Simulation summary

DFT-r2SCAN run on Li3YBi2Se2S4 (P-3m1) finished: magnetic moment = 0.00 μB per atom
optB86b-vdW run on TaMoSe4 (P-6m2) finished: formation energy = -0.74 eV per atom
r2SCAN+rVV10 run on MoTaNaO6 (Cm, #8) finished: static dielectric constant = 22.1
r2SCAN+rVV10 run on Rb2TlBiF6 (Fm-3m) finished: magnetic moment = 0.00 μB per atom
DD-RSH-CAM with spin-orbit coupling run on Hg3SbS4Cl (R3, #146) finished: theoretical band gap = 3.18 eV
r2SCAN+D4 run on BiI2Br (Pnma) finished: theoretical band gap = 1.93 eV
DFT-PBEsol run on IrCa2H6 (Fm-3m, #225) finished: phonon-limited resistivity at 300 K = 22.0 μΩ cm
r2SCAN+rVV10 run on InBi2NaS4 (Imma, #74) finished: density = 5.80 g/cm³, energy above competing phases = 106 meV/atom, cohesive energy = 3.29 eV/atom, states at Fermi level = 0.02 per eV per atom
r2SCAN+rVV10 run on HgLi2SBr2 (Cmc2_1, #36) finished: hydrostatic piezoelectric coefficient = 7.1 pC/N, least principal strain coefficient in a field along the polar axis = -1.6 pC/N, largest piezoelectric shear coefficient = 12.5 pC/N, largest coupling of a shear thickness vibration = 1.9 %
DFT-r2SCAN run on Ga2Ru2La (P4/mmm, #123) finished: formation energy = -0.36 eV per atom
r2SCAN+rVV10 run on vacancy-ordered double perovskite cesium hexabromoplatinate(IV) finished: formation energy = -1.24 eV per atom
DFT-r2SCAN run on Ba(SCN)2 (Pmn21) finished: formation energy = -0.55 eV per atom